Calculated properties

USbS4 in C2/m, 121Sb Mössbauer spectrum by r2SCAN+rVV10 → Sb isomer shift δ (vs. InSb) -8.16 mm/s, Mössbauer quadrupole coupling of antimony -2.13 mm/s, electric field gradient (EFG) V$_{zz}$ at antimony nuclei 4.87 ×10²¹ V/m², (V$_{xx}$ − V$_{yy}$)/V$_{zz}$ at the Sb site 0.42
C$_{20}$H$_{42}$S$_{2}$ in P$\bar{1}$ by r2SCAN+rVV10 → average C Bader charge 0.02 e, average H Bader charge -0.01 e, average S Bader charge -0.03 e
Cs$_{2}$YHg$_{3}$F$_{12}$ in R$\bar{3}$m by r²SCAN → average Cs Bader charge 0.94 e, average Y Bader charge 2.38 e, average Hg Bader charge 1.45 e, average F Bader charge -0.72 e
Fe$_{4}$Al$_{3}$B$_{2}$ in P4/mmm by r²SCAN → ρλ product along the least favorable axis 43.4 ×10⁻¹⁶ Ω m²
C$_{12}$H$_{15}$ClN$_{2}$OS in P$\bar{1}$ by r2SCAN+rVV10 → stiffness matrix element C$_{11}$ 17.3 GPa, stiffness matrix element C$_{12}$ 5.8 GPa, stiffness matrix element C$_{13}$ 9.6 GPa, stiffness matrix element C$_{22}$ 19.2 GPa, stiffness matrix element C$_{23}$ 9.7 GPa, stiffness matrix element C$_{33}$ 28.1 GPa
Ba2Ga7Si in P-4m2 by r²SCAN → imaginary dielectric function ε$_{2}$ (interband only) at 3 eV 18, imaginary dielectric function ε$_{2}$ (interband only) at 5 eV 5.7
Ba$_{2}$SrPd in Immm by r2SCAN+rVV10 → first-neighbor distance r(Sr–Pd) 3.06 Å, first-neighbor distance r(Ba–Pd) 3.12 Å
SrAl2As2 in R-3m by r2SCAN+rVV10 → cell volume per atom 25 Å³ per atom
Ag2Cr2SnS6 in C2/m by r²SCAN → stiffness matrix element C$_{44}$ 0.6 GPa, stiffness matrix element C$_{55}$ 1.3 GPa, stiffness matrix element C$_{66}$ 38.3 GPa, stiffness matrix element C$_{15}$ -1.1 GPa, stiffness matrix element C$_{25}$ 1.9 GPa, stiffness matrix element C$_{35}$ -1.1 GPa
La2CuN2 in I4/mmm by r²SCAN → ρλ product along the least favorable axis 24.5 ×10⁻¹⁶ Ω m²
Th(HSO$_{4}$)$_{2}$(SO$_{4}$) in P$\bar{1}$ by r²SCAN → stiffness matrix element C$_{45}$ -3.1 GPa, stiffness matrix element C$_{46}$ -3.2 GPa, stiffness matrix element C$_{56}$ 1.5 GPa
Ta$_{2}$Nb$_{2}$In in C2/m by r²SCAN → mean interband ε″ (800–2500 nm) 50
Rh$_{4}$CuAl$_{5}$ in P4/mmm by r²SCAN → ρλ product along the least favorable axis 20.8 ×10⁻¹⁶ Ω m²
MgGa$_{2}$Al$_{2}$ in C2/c by r²SCAN → ε$_{1}$ at 633 nm -49, ε″(633 nm) 26
Pd$_{4}$CuAu$_{4}$ in I4/mmm by r²SCAN → imaginary dielectric function ε$_{2}$ (interband only) at 3 eV 9.9, imaginary dielectric function ε$_{2}$ (interband only) at 5 eV 4.9
K$_{3}$LiAuO$_{4}$ in C2/c by r²SCAN → 3p-projected electron count per K site in the occupied bands 5.9, centre of gravity of the occupied K 3p states with respect to the Fermi energy -12.72 eV, 5d-projected electron count per Au site in the occupied bands 8.6, centre of gravity of the occupied Au 5d states with respect to the Fermi energy -4.72 eV, 2p-projected electron count per O site in the occupied bands 5.1, centre of gravity of the occupied O 2p states with respect to the Fermi energy -1.82 eV